Simulation summary

Within r2SCAN meta-GGA, Ra7Mn6O19 (#12) is found to have a density ρ of 8.08 g/cm3, an E_compound − E_competing phases of 16 meV/atom and an E_coh per atom of 5.17 eV per atom.
CaCuIn5 (#123) was studied in r2SCAN meta-GGA, where its formation energy from the elements equals -0.25 eV per atom.
Within r2SCAN meta-GGA, BaCaSn2 (#38) is found to have a density ρ of 4.84 g/cm3, an E_compound − E_competing phases of 41 meV/atom, an E_coh per atom of 3.42 eV per atom and a total DOS at the Fermi energy of 0.34 per eV per atom.
Within r2SCAN meta-GGA, Ta4C3N (Pm-3m) is found to have a total magnetic moment per atom of 0.00 μB/atom.
Within r2SCAN+rVV10, Mg2HgSe3 (#9) is found to have a formation energy from the elements of -1.03 eV per atom.
Within a hydrogen-like model (on r2SCAN's band mass), Ga in an interstitial position (Ga_i) in tetragonal rutile SnO2 (remark: a hydrogen-like estimate) is found to have a donor depth below Ec of 0.03 eV and a trap depth of the deepest defect level, relative to the nearest band edge of 0.22 eV.
CdTiNb2O8 (#3) was studied in HSE06 hybrid DFT, where its calculated Eg^dir equals 4.12 eV and its calculated band gap including spin-orbit coupling equals 4.05 eV.
the (11-2) Pt3Sn2Sb4 surface (#6) was studied in RPBE, where its energy of oxygen adsorption with the revised Perdew–Burke–Ernzerhof (RPBE) functional equals 0.80 eV, its OH adsorption energy using the revised PBE functional of Hammer, Hansen and Nørskov equals -0.02 eV and its difference in adsorption energy (O minus OH) calculated with the RPBE functional equals 0.82 eV.
Within r2SCAN meta-GGA, Zr4GaN2 (#194) is found to have a density ρ of 6.76 g/cm3, an E_compound − E_competing phases of 127 meV/atom, an E_coh per atom of 6.30 eV per atom and a total DOS at the Fermi energy of 0.40 per eV per atom.
TbSeBr (#59) was studied in r2SCAN+rVV10, where its density ρ equals 5.72 g/cm3 and its E_compound − E_competing phases equals 8 meV/atom.
Cu3ZnNi4V16O48 (#5) was studied in HSE06 hybrid DFT, where its formation energy from the elements equals -2.15 eV per atom.
Within HSE06 hybrid DFT, Dy2Te5O13 (P-1) (remark: 4f levels left out) is found to have a calculated Eg^dir of 4.26 eV.